ordered K0.5Rb1.5PtH2 in No. 115, -2.4% uniaxial strain along [100] / DFT-PBEsol / lowest optical phonon at the zone centre (negative if imaginary) 30.26 cm⁻¹ / mean electronic relative permittivity 3.494 / long-wavelength refractive index (mean over directions) 1.869
SnIn2TeO8 in No. 65 / DFT (r2SCAN) / volume 12 Å³/atom
Na3In2GaO6 in P-31m, +2% uniaxial strain along [0001] / DFT (r2SCAN) / energy relative to the unstrained cell 3.228 meV/atom / uniaxial stress, positive in tension 4.270 GPa
AgInSnTe4 in I-4 / DFT-PBEsol / formation energy -0.2 eV/atom
Rb2PdS2 (rubidium palladium sulfide) in No. 71 / r2SCAN+D3(BJ) / formation energy -1.1 eV/atom
AlGaBSb3 in No. 44 / DFT (LDA) / bulk modulus 68 GPa
OsSi4P4 in No. 1, +1.5% uniaxial strain along [010] / HISS / theoretical smallest direct gap 2.944 eV
ZrMoN (zirconium molybdenum nitride) in No. 129 / DFT (r2SCAN) (remark: without LO-TO splitting) / highest zone-center phonon frequency 554 cm-1
ReB3 in R-3m / BLYP / volume 10 Å³/atom
SrIrRhSe6 (strontium iridium rhodium selenide) in No. 149 / PBEsol+SOC / density of states within about 0.2 eV of the Fermi level 0.391 states/eV per atom
intermetallic VNiGa in No. 107 / hybrid DFT (HSE06) / volume 12 Å³/atom
Cr8N (chromium nitride) in No. 225 / DFT (r2SCAN) (remark: without LO-TO splitting) / highest zone-center phonon frequency 669 cm-1
Ca3At2I4 in No. 2 / rVV10 / hole mass (harmonic mean over directions) 0.565 m_e / shear modulus (Hill average) 8.16 GPa / Young's modulus (Hill average) 20.95 GPa / highest zone-centre vibration of the computed cell 198.4 cm⁻¹ / energy of mixing from CaAt2 and CaI2 in the P-3m1 structure 1.344 meV/atom / Poisson's ratio (Hill average) 0.283
intermetallic CoMn8 in No. 139, on the lattice of CoNi8 / HISS / density of states within about 0.2 eV of the Fermi level 0.313 states/eV per atom / spin polarisation near the Fermi level -34.67 % / largest spin moment on one atom 3.874 μB
Bi2Si2O7 in No. 12, at 12 GPa / r2SCAN+D3(BJ)-ATM / theoretical smallest direct gap 3.453 eV
Ga4P3As in Pmm2 / DFT-PBEsol / theoretical band gap 1.3 eV; vs experiment: GaP0.75As0.25 (alloy, F-43m): band gap = 2.12 eV (300 K, indirect, single-crystal epitaxial film, optical measurement)